Task: estimate the optB88-vdW//rev-vdW-DF2 result for CH2CH2OH adsorbed on the Ru(0001) surface at an ethylbenzene precoverage of 1.3 nm⁻² (1.59 nm² cell, PhEt: ethylbenzene) (remark: the same calculation in rev-vdW-DF2 missed its lab check on clean surfaces; the clean surface's cell may differ in width).
Answer: change in adsorption energy from the clean surface (positive if weaker) 0.17 eV

Q: What does optB88-vdW//rev-vdW-DF2 give for MoCl4* on O-precovered Mo(110), 10.7 O nm⁻² (1.12 nm² cell) (remark: the same calculation in rev-vdW-DF2 missed its lab check on clean surfaces; it may split as it lands; a ligand has nearly left the adsorbed molecule; an adsorbed state may be short-lived; the layer has a lower arrangement that the search missed)?
A: The change in adsorption energy from the clean surface (positive if weaker) is 2.94 eV.

Task: estimate the RPBE//rev-vdW-DF2 result for NH2NH adsorbed on Ir(111) precovered with 1.9 acac per nm² (1.61 nm² cell, acac: acetylacetonate) (remark: the same calculation in rev-vdW-DF2 missed its lab check on clean surfaces; the clean surface's cell may differ in width).
Answer: change in adsorption energy from the clean surface (positive if weaker) 0.46 eV

Task: estimate the RPBE//rev-vdW-DF2 result for CO adsorbed on Co/Si-terminated CoSi(100) precovered with 3.8 CO per nm² (1.56 nm² cell) (remark: the same calculation in rev-vdW-DF2 missed its lab check on clean surfaces; the clean surface's cell may differ in width).
Answer: change in adsorption energy from the clean surface (positive if weaker) 0.03 eV

Task: estimate the optB88-vdW//rev-vdW-DF2 result for SiF(ads) on TiSi2(111) (C54 phase, Si termination) with a precoverage of 8.8 Si/nm² (1.36 nm² cell) (remark: the same calculation in rev-vdW-DF2 missed its lab check on clean surfaces; an adsorbed state may be short-lived).
Answer: change in adsorption energy from the clean surface (positive if weaker) 0.33 eV

Task: estimate the r²SCAN+rVV10//rev-vdW-DF2 result for CH3CHOH(ads) on CO-precovered Rh(111) with a CO areal density of 9.9 × 10^14 cm⁻² (1.01 nm² cell) (remark: the same calculation in rev-vdW-DF2 missed its lab check on clean surfaces; includes a transfer of charge that depends on the cell, and is probably overstated; the slab's lower magnetic state isn't used; it binds differently on the clean surface).
Answer: change in adsorption energy from the clean surface (positive if weaker) 0.05 eV

Q: What does optB88-vdW//rev-vdW-DF2 give for Ni(acac)2 adsorbed on Al/Ni-terminated NiAl(110) precovered with 21.9 Ni per nm² (1.64 nm² cell, acac: acetylacetonate) (remark: the same calculation in rev-vdW-DF2 missed its lab check on clean surfaces; the program warned about an electronic state; it binds differently on the clean surface)?
A: The change in adsorption energy from the clean surface (positive if weaker) is -1.25 eV.

Task: estimate the r²SCAN+rVV10//rev-vdW-DF2 result for SiHCl3_ad on the Si termination of tetragonal MoSi2(112) already bearing O adatoms at an areal density of 12.1 nm⁻² (1.24 nm² cell) (remark: the same calculation in rev-vdW-DF2 missed its lab check on clean surfaces; the surface itself rearranges; the layer has a lower arrangement that the search missed; may include a further rebuilding of the surface; it binds differently on the clean surface).
Answer: change in adsorption energy from the clean surface (positive if weaker) -0.15 eV